Simulation summary

intermetallic Y4RuCo [I422], on the lattice of Sc4RuCo by DFT (PBEsol) => DOS near EF (about ±0.2 eV) 1.085 states/eV per atom
ZrMoSe3Te [P3m1] by r²SCAN+rVV10 => DOS near EF (about ±0.2 eV) 0.332 states/eV per atom
Ca2Zn2SiAs [P-6m2] by HSE06 hybrid DFT => DOS near EF (about ±0.2 eV) 0.447 states/eV per atom
Cu4MnSe4 (copper manganese selenide) [I-42m], at 8 GPa by r2SCAN meta-GGA => DOS near EF (about ±0.2 eV) 0.403 states/eV per atom, spin polarisation of the electronic states near the Fermi level 46.92 %, largest local spin magnetic moment μ_spin 3.739 Bohr magnetons